{"formula": "hydroxylated tetragonal SrTiO3(001), SrO-ended, with 3.3 OH that bridge two Sr and 3.3 lattice OH per nm²", "case": "surface Ti atom (bonded to 6 O; 3.5 Å below the surface's top heavy atom; one of 4 alike)", "xc": "r2SCAN+rVV10", "remark": "the real surface's full reconstruction is left out; the surface is metastable, as it has a lower form", "smallest bonded Ti–O distance [angstrom]": 1.85, "maximum bond distance r_max(Ti–O) [angstrom]": 2.02}
{"formula": "hydroxylated anatase TiO2(001), with 4.7 terminal OH per nm²", "case": "surface Ti atom (bonded to 4 O, and to S of the adsorbate; 1.5 Å below the adsorbate-free surface's top heavy atom) beside the adsorbed product of the step OH* + EtSH → SEt* + H2O, coverage 0.78 per nm²", "xc": "r2SCAN+rVV10", "remark": "the real surface's full reconstruction is left out; the product may have lower forms", "smallest bonded Ti–O distance [angstrom]": 1.76, "maximum bond distance r_max(Ti–O) [angstrom]": 2.03, "bond length between surface Ti and adsorbate S [angstrom]": 2.33}
{"formula": "TiN(111), with a full layer of O in the places of the next N, and H on one O in three", "case": "surface Ti atom (bonded to 3 O, and to F of the adsorbate; 0.6 Å above the adsorbate-free surface's top heavy atom) beside adsorbed atomic F, coverage 1.08 per nm²", "xc": "r2SCAN+rVV10", "remark": "an idealized termination; a bond of the surface opens", "smallest bonded Ti–O distance [angstrom]": 1.79, "maximum bond distance r_max(Ti–O) [angstrom]": 1.97, "bond length between surface Ti and adsorbate F [angstrom]": 1.78}
{"formula": "α-cristobalite SiO2 (101) with silanol number α_OH = 4.9 nm⁻² (single silanols)", "case": "Ti atom (in C3H11HfO6Ti; bonded to 4 O) of the adsorbed product of the step Hf-O-H* + Ti(OMe)4 → Hf-O-Ti(OMe)3* + MeOH (earlier: HfCl4 binds at O-H and loses Cl as HCl, then H2O replaces the grafted group's Cl with OH, releasing HCl (three times)), coverage 0.61 per nm²", "xc": "r2SCAN+rVV10", "remark": "the product may have lower forms", "smallest bonded Ti–O distance [angstrom]": 1.77, "maximum bond distance r_max(Ti–O) [angstrom]": 1.90, "vertical position with respect to the top non-H surface atom prior to adsorption [angstrom]": 2.6}